Computed values

| compound | symmetry | theory | result | experimental value |
|---|---|---|---|---|
| Ti<sub>2</sub>SnO<sub>4</sub> | Cmmm | r2SCAN+U+rVV10 | mass density 5.08 g/cm^3; formation energy with respect to competing phases 47 meV/atom; N(E<sub>F</sub>) 0.10 per eV per atom | - |
| Cu<sub>4</sub>MoO<sub>5</sub> | P42<sub>1</sub>2 | DFT (r2SCAN) | mass density 5.50 g/cm^3; formation energy with respect to competing phases 39 meV/atom; cohesive energy per atom 4.65 eV per atom | - |
| NaNi<sub>4</sub>O<sub>8</sub> | C2/m | DFT (r2SCAN) | mass density 5.18 g/cm^3; formation energy with respect to competing phases 33 meV/atom; cohesive energy per atom 4.34 eV per atom; N(E<sub>F</sub>) 0.35 per eV per atom | - |
| HgMnF<sub>5</sub> | C2/c | r2SCAN+U+rVV10 | mass density 5.99 g/cm^3 | - |
| Zr<sub>3</sub>B<sub>2</sub> | P4/mbm | DFT (r2SCAN) | mass density 6.44 g/cm^3; formation energy with respect to competing phases 154 meV/atom; cohesive energy per atom 6.37 eV per atom; N(E<sub>F</sub>) 0.69 per eV per atom | - |
| V2MnCo3 | P-3m1 | r2SCAN+rVV10 | mass density 7.84 g/cm^3; formation energy with respect to competing phases 12 meV/atom; cohesive energy per atom 4.90 eV per atom; N(E<sub>F</sub>) 0.71 per eV per atom | - |
| SiS<sub>3</sub> | Cm | r2SCAN+rVV10 | mass density 2.16 g/cm^3; formation energy with respect to competing phases 37 meV/atom; cohesive energy per atom 4.04 eV per atom | - |
| AlPO<sub>4</sub> (aluminum phosphate) | Pm | DFT (r2SCAN) | mass density 2.44 g/cm^3; formation energy with respect to competing phases 75 meV/atom; cohesive energy per atom 5.84 eV per atom | AlPO4 (phase not stated): density = 2.56 g/cm³ (296 K) |
| CdBe<sub>2</sub>O<sub>3</sub> | Pca2<sub>1</sub> | DFT (r2SCAN) | mass density 5.50 g/cm^3; formation energy with respect to competing phases 44 meV/atom; cohesive energy per atom 5.23 eV per atom | - |
| CuCo<sub>3</sub>O<sub>4</sub> | P4<sub>2</sub>/mmc | r2SCAN+U | mass density 5.46 g/cm^3; formation energy with respect to competing phases 37 meV/atom | - |
| TeSO | P-1 | r2SCAN+rVV10 | mass density 4.32 g/cm^3; formation energy with respect to competing phases 85 meV/atom; cohesive energy per atom 3.33 eV per atom | - |
| Cu<sub>2</sub>Au<sub>2</sub>TiO<sub>4</sub> | R-3m | r2SCAN+U | mass density 9.01 g/cm^3; formation energy with respect to competing phases 294 meV/atom; N(E<sub>F</sub>) 0.44 per eV per atom | - |